First-principles data

## (101) surface of α-cristobalite SiO₂ with 4.9 Q³ silanols/nm², band of the Zr-N stretch of N bonded to two C and Zr (mixed with the rock of CH3 bonded to N; the higher in wavenumber of 2 such; one mode per cell) at the reacting site after the step O-SiMe3* + ZrCp(NMe2)3 → O-Zr(C5H5)(NMe2)2* + SiMe3(NMe2) (earlier: SiMe3(NMe2) binds at O-H and loses NMe2 as HNMe2), 1.6 nm² supercell
r2SCAN+rVV10 results
remark: such values missed their lab check in r2SCAN+rVV10; the product may have lower forms
harmonic frequency: 547 cm-1
ν̃_harm with H replaced by ²H: 491 cm-1